Calculated properties

* Zr5In (P-62m), Mo substituting for Zr (next to 2 In and 10 Zr), 1 in 30: mBEEF density of states within about 0.4 eV of the Fermi level 0.985 states/eV per atom
* ordered TaW0.5Mo0.5Se4 (P3m1, no. 156), S atom occupying a Se lattice site (site 1 of 8), 1/24 substitution: r2SCAN+D3(BJ) density of states within about 0.4 eV of the Fermi level 0.339 states/eV per atom
* CuGeAsTe (R3m, no. 160), Sn atom occupying an As lattice site, 1/7 substitution: DFT-PBEsol density of states within about 0.4 eV of the Fermi level 0.277 states/eV per atom
* Ni4Cu3Al7 (Amm2, no. 38): DFT-r2SCAN density of states within about 0.4 eV of the Fermi level 0.263 states/eV per atom
* SrAuP (Pmmm): MS-PBEl density of states within about 0.4 eV of the Fermi level 0.227 states/eV per atom
* Y6Rh5Ga (C2/m, no. 12), neutral antisite Ga on the Rh sublattice (site 3 of 3), simulation box of 24 atoms: r2SCAN+D3(BJ) density of states within about 0.4 eV of the Fermi level 0.521 states/eV per atom
* ordered NbMoS1.5Se2.5 (Cm, no. 8): r2SCAN+D3(BJ) density of states within about 0.4 eV of the Fermi level 0.326 states/eV per atom
* Y5Pt2Ag (I4/mcm), neutral Y-on-Ag antisite, 32-atom cell: HSEsol density of states within about 0.4 eV of the Fermi level 0.820 states/eV per atom
* Zr2ZnN (P63/mmc, no. 194), B atom occupying a N lattice site, B doping level: 12.5%: r2SCAN+SOC density of states within about 0.4 eV of the Fermi level 0.521 states/eV per atom
* Ca2Ni4AlSi3 (C222, no. 21), Pb atom occupying a Si lattice site (4-fold site), 1/9 substitution: DFT-PBEsol density of states within about 0.4 eV of the Fermi level 0.615 states/eV per atom
* BaCa2Mg (C2/m, no. 12), Y atom occupying a Ba lattice site, 1/8 substitution: DFT-r2SCAN density of states within about 0.4 eV of the Fermi level 1.044 states/eV per atom
* Sr3Pd4Sn7 (P-1, no. 2): DFT-PBEsol density of states within about 0.4 eV of the Fermi level 0.450 states/eV per atom
* Fe3PtNi8 (P2/m, no. 10), neutral vacancy on the Ni sublattice (site 5 of 5), simulation box of 24 atoms: WC density of states within about 0.4 eV of the Fermi level 0.836 states/eV per atom, spin polarisation near the Fermi level -55.47 %, net spin moment of the cell 28.2 μB, largest spin moment on one atom 2.954 μB
* Mo2Co2Ni3Si8 (R3m, no. 160), Ge atom occupying a Si lattice site (site 6 of 8), 1/24 substitution: vdW-DF3-opt2 density of states within about 0.4 eV of the Fermi level 0.452 states/eV per atom
* L12 AuCu3 (Pm-3m, no. 221), Pd atom occupying an Au lattice site, 1/8 substitution: DFT-PBEsol density of states within about 0.4 eV of the Fermi level 0.281 states/eV per atom
* TiRu4Al3 (I4/mmm, no. 139), Mn atom occupying a Ru lattice site, 1/16 substitution: DFT-PBEsol density of states within about 0.4 eV of the Fermi level 0.646 states/eV per atom, spin polarisation near the Fermi level -4.71 %, net spin moment of the cell 3.121 μB, largest spin moment on one atom 2.783 μB